Calculated properties

Crystal & Space group & Case & Theory & Remark & Result \\
\hline
tetragonal MnPt$_{4}$PdAs & P4/mmm, tetragonal & neutral v$_{Pd}$, 28-atom host supercell & PBEsol & - & near-Fermi-level density of states (DOS, window half-width ≈ 0.4 eV) 0.442 states/eV per atom; spin polarization near E$_{F}$ 37.76 %; total spin magnetic moment of the cell 17.78 μB; max. atomic spin moment m$_{s}$ 3.928 μB \\
Ba4LaSn3O12 & Im-3m & - & r2SCAN & - & near-Fermi-level density of states (DOS, window half-width ≈ 0.4 eV) 0.630 states/eV per atom \\
tetragonal Ag$_{8}$P & I4/mmm, tetragonal & - & LDA & - & near-Fermi-level density of states (DOS, window half-width ≈ 0.4 eV) 0.298 states/eV per atom \\
orthorhombic Zr$_{8}$Zn$_{2}$CdInC$_{4}$ & Imm2, orthorhombic & - & r2SCAN & - & near-Fermi-level density of states (DOS, window half-width ≈ 0.4 eV) 0.591 states/eV per atom \\
cubic TiFeCoSn & F$\bar{4}$3m, cubic & neutral Sn$_{Co}$, 32-atom host supercell & PBEsol & - & near-Fermi-level density of states (DOS, window half-width ≈ 0.4 eV) 0.595 states/eV per atom; spin polarization near E$_{F}$ 41.71 %; total spin magnetic moment of the cell 9.002 μB; max. atomic spin moment m$_{s}$ 1.107 μB \\
HfW3Mo4N8 & Pm & Se substituting for N (site 2 of 8), 1 in 16 & HSE06 & - & near-Fermi-level density of states (DOS, window half-width ≈ 0.4 eV) 0.233 states/eV per atom \\
tetragonal Pd$_{6}$NiAg & P4/mmm, tetragonal & neutral v$_{Pd}$ (next to 4 Ni and 8 Pd), 32-atom host supercell & PBEsol & - & near-Fermi-level density of states (DOS, window half-width ≈ 0.4 eV) 1.312 states/eV per atom; spin polarization near E$_{F}$ -29.71 %; total spin magnetic moment of the cell 7.461 μB; max. atomic spin moment m$_{s}$ 0.905 μB \\
cubic GdV$_{4}$Mn$_{3}$O$_{12}$ & Im$\bar{3}$, cubic & - & r2SCAN & doubtful: the cell isn't fully relaxed & near-Fermi-level density of states (DOS, window half-width ≈ 0.4 eV) 0.333 states/eV per atom; spin polarization near E$_{F}$ 99.90 %; max. atomic spin moment m$_{s}$ 7.019 μB \\
cubic Ba$_{4}$Cu$_{3}$O$_{6}$Se & Im$\bar{3}$m, cubic & neutral v$_{Cu}$, 28-atom host supercell & LDA+U & doubtful: the average over energy may be far from the value at the Fermi level itself, and can even change the other way & near-Fermi-level density of states (DOS, window half-width ≈ 0.4 eV) 0.449 states/eV per atom \\
tetragonal YbBi$_{2}$O$_{4}$I & P4/mmm, tetragonal & neutral v$_{Bi}$, 32-atom host supercell & LAK & - & near-Fermi-level density of states (DOS, window half-width ≈ 0.4 eV) 0.848 states/eV per atom \\
cubic Zr$_{4}$Co$_{7}$Ge$_{6}$ & Im$\bar{3}$m, cubic & - & MS1 & - & near-Fermi-level density of states (DOS, window half-width ≈ 0.4 eV) 0.549 states/eV per atom \\
MgPt6Sn & P4/mmm & neutral Pt vacancy (next to 4 Mg and 8 Pt), 32-atom cell & HSE06 & - & near-Fermi-level density of states (DOS, window half-width ≈ 0.4 eV) 0.504 states/eV per atom \\
triclinic Co$_{4}$Al$_{5}$Si & P$\bar{1}$, triclinic & - & HSE06 & - & near-Fermi-level density of states (DOS, window half-width ≈ 0.4 eV) 0.372 states/eV per atom \\
hexagonal LaNiBi & P6$_{3}$/mmc, hexagonal & Pb$_{Bi}$, 1 of 12 replaced & mBEEF & doubtful: the average over energy may be far from the value at the Fermi level itself, and can even change the other way & near-Fermi-level density of states (DOS, window half-width ≈ 0.4 eV) 0.515 states/eV per atom \\
Sr3HfFe2O9 & P-3m1 & - & PBEsol+U & - & near-Fermi-level density of states (DOS, window half-width ≈ 0.4 eV) 0.256 states/eV per atom; spin polarization near E$_{F}$ 25.13 %; max. atomic spin moment m$_{s}$ 3.699 μB \\
Hf2Ir5Pt & Pbam & - & PBEsol & - & near-Fermi-level density of states (DOS, window half-width ≈ 0.4 eV) 0.593 states/eV per atom \\